Calculated properties

Ca₂LaTaO₆ in R-3, rhombohedral
functional: CAM-B3LYP
calculated bandgap energy: 8.51 eV

Co₃Ni in Pm-3m, cubic, under an applied pressure of 6 GPa
functional: PET-OMat-S (machine-learned potential)
minimum optical phonon frequency ω_min at the Γ point (imaginary modes negative): 194.9 cm⁻¹

Cu3Au-type Pt₃Ti
functional: PET-MAD-S 1.6 (machine-learned potential)
heat of formation: -0.92 eV/atom

Zr2CAs in P63/mmc
functional: r²SCAN
density of electronic states g(E) within roughly 0.2 eV on either side of the Fermi level: 0.479 states/eV per atom

InGa₃P₂As₂ in Pm, monoclinic, at the lattice parameters of InGa₃P₂Sb₂
functional: LAK
calculated bandgap energy: 0.47 eV

Hf₃ZrC₄ in I4/mmm, tetragonal
functional: GGA-PBEsol
density of electronic states g(E) within roughly 0.2 eV on either side of the Fermi level: 0.141 states/eV per atom

Y₃Ag₃ZrTe₈ in R-3m, rhombohedral
functional: PET-OMAD-S (machine-learned potential)
remark: without LO-TO splitting
maximum zone-center phonon frequency (no LO-TO splitting): 183 cm⁻¹

La₂NbAsO₈ in I-4m2, tetragonal
functional: MACE-MPA-0+D3(BJ) (machine-learned potential)
volume: 15.9 Å3/atom

CaB₂SiO₆ in R-3, rhombohedral, (11-20) in-plane biaxial strain of -1%
functional: RS-DDH
calculated lowest direct bandgap: 9.503 eV

Mg3Zn2Se5 in I-4m2, +1% uniaxial strain along [110]
functional: GGA-PBEsol
remark: without LO-TO splitting
maximum zone-center phonon frequency (no LO-TO splitting): 337 cm⁻¹

CsRbCaH4 in I4mm
functional: LDA
mean high-frequency relative permittivity: 3.286
n_avg (long-wavelength limit, mean over directions): 1.813
optical birefringence (extraordinary minus ordinary): -0.016

scheelite zirconium germanate, (100) in-plane biaxial strain of -0.8%
functional: rigid-ion Morse (force field)
minimum optical phonon frequency ω_min at the Γ point (imaginary modes negative): 169.8 cm⁻¹